Simulation summary

Calculations on bis(ethylcyclopentadienyl)ruthenium adsorbed on a full inhibitor layer of diethyl sulfide (bound by Et2S → C2H5S* + C2H5*; 2.5 per nm²), less one molecule per cell, on Ru (0001), bare (surface cell area 1.57 nm²) with transition-state theory on rev-vdW-DF2//r2SCAN+rVV10 (remark: not checked against measurements; the inhibitors move aside, over an unknown barrier; with estimated vibrations) yield an E_a(molecular desorption, 250 °C) in the Arrhenius rate law of 0.94 eV, a lg(k_des/s⁻¹), molecular desorption, T = 150 °C of 7.3, a lg(k_des/s⁻¹), molecular desorption, T = 250 °C of 9.5 and a lg(k_des/s⁻¹), molecular desorption, T = 350 °C of 10.9.
Calculations on (cyclopentadienyl)trimethoxohafnium adsorbed on non-crystalline HfO2 with 6.7 surface OH groups per square nanometer (surface cell area 1.19 nm²) with transition-state theory on ωB97M-V//r2SCAN+rVV10 (remark: not checked against measurements; one patch of a glass that a learned potential made) yield an E_a(molecular desorption, 250 °C) in the Arrhenius rate law of 2.90 eV, a lg(k_des/s⁻¹), molecular desorption, T = 150 °C of -9.8, a lg(k_des/s⁻¹), molecular desorption, T = 250 °C of -3.2, a lg(k_des/s⁻¹), molecular desorption, T = 350 °C of 1.3 and a lg(k_des/s⁻¹), molecular desorption, T = 450 °C of 4.5.